Computed values

tetragonal La2RhPd3Ge4 in P-4m2 | DFT-r2SCAN | ε″ (interband, 0.5 eV): 68 | ε″ (interband, 0.75 eV): 48 | ε″ (interband, 1 eV): 28 | ε″ (interband, 1.25 eV): 22 | ε″ (interband, 1.5 eV): 18 | ε″ (interband, 2 eV): 13
monoclinic LiAuF4 in C2/c | r2SCAN shifted to the HSE06 gap | nb(589 nm): 1.58 | refractive index at 589 nm nearly normal to the ab plane: 1.67 | refractive index for 589 nm light polarised at an angle of 10° to the a-axis: 1.75